First-principles data

We ran HSE12s on Cu2AgNi [#10] (+1% biaxial strain in the (100) plane) and found that its density of electronic states g(E) within roughly 0.2 eV on either side of the Fermi level is 0.273 states/eV per atom and its avg. Fermi velocity vF is 9.443 10⁵ m/s.
We ran SCAN on Mg7Cd [P-6m2] (remark: doubtful) and found that its density of electronic states g(E) within roughly 0.2 eV on either side of the Fermi level is 0.282 states/eV per atom.
We ran r2SCAN on Li3SbS4 [#139] (at 1.5 GPa) (remark: doubtful: the average over energy may be far from the value at the Fermi level itself, and can even change the other way) and found that its density of electronic states g(E) within roughly 0.2 eV on either side of the Fermi level is 0.459 states/eV per atom.
When Mn4V3Si [#166] is calculated with r2SCAN (remark: doubtful), the density of electronic states g(E) within roughly 0.2 eV on either side of the Fermi level is 0.372 states/eV per atom, the spin polarization near the Fermi level is -85.76 % and the largest local magnetic moment (spin contribution) is 1.184 μB.